Computed values

With r2SCAN+rVV10, we obtain for SrMo₂O₅(SeO₃)₂ (space group P-1) a self-trapping energy EST of a hole of 0.515 eV and a depth of the hole polaron level of 1.35 eV. Calculations on Zn₂PN₃ (space group Cmc2₁) with r2SCAN+rVV10 (remark: no self-trapped carrier was found) yield a self-trapping energy EST of a hole of 0.00 eV. Calculations on Cd₄ZnS₅ (space group P6₃mc) with r2SCAN (remark: no self-trapped carrier was found) yield a self-trapping energy EST of a hole of 0.00 eV. Calculations on Bi₃SbS₆ (space group P2₁/m) with r2SCAN+rVV10 (remark: no self-trapped carrier was found) yield a self-trapping energy EST of a hole of 0.00 eV. With r2SCAN, we obtain for Rb₂MgZnF₆ (space group Fm-3m) a self-trapping energy EST of a hole of 1.64 eV and a depth of the hole polaron level of 3.57 eV. With r2SCAN+rVV10, we obtain for BiScS₃ (space group R3c) (remark: no self-trapped carrier was found) a self-trapping energy EST of a hole of 0.00 eV. Calculations on Ti₂SnO₆ (space group P4₂/mnm) with r2SCAN yield a self-trapping energy EST of a hole of 0.19 eV and a depth of the hole polaron level of 1.19 eV. With r2SCAN+rVV10, we obtain for MgCdS₂ (space group Pmc2₁) (remark: no self-trapped carrier was found) a self-trapping energy EST of a hole of 0.00 eV. Calculations on BaCuSeF (space group P4/nmm) with r2SCAN+rVV10 (remark: no self-trapped carrier was found) yield a self-trapping energy EST of a hole of 0.00 eV. Calculations on MgHgO₂ (space group R-3m) with r2SCAN (remark: no self-trapped carrier was found) yield a self-trapping energy EST of a hole of 0.00 eV. Calculations on CsPaO3 (space group Pm-3m) with r2SCAN+rVV10 (remark: no self-trapped carrier was found) yield a self-trapping energy EST of a hole of 0.00 eV. With r2SCAN+rVV10, we obtain for Si₂N₃H (space group Cmc2₁) a self-trapping energy EST of a hole of 0.30 eV and a depth of the hole polaron level of 1.03 eV. With r2SCAN, we obtain for chalcopyrite AgGaSe₂ (remark: no self-trapped carrier was found) a self-trapping energy EST of a hole of 0.00 eV. Calculations on perovskite LuGaO₃ with r2SCAN yield a self-trapping energy EST of a hole of 0.65 eV and a depth of the hole polaron level of 1.84 eV. With r2SCAN+rVV10, we obtain for rhombohedral BaCeO₃ (remark: no self-trapped carrier was found) a self-trapping energy EST of a hole of 0.00 eV. With r2SCAN, we obtain for K₂Mg₂O₃ (space group P2₁/c) a self-trapping energy EST of a hole of 0.733 eV and a depth of the hole polaron level of 1.67 eV.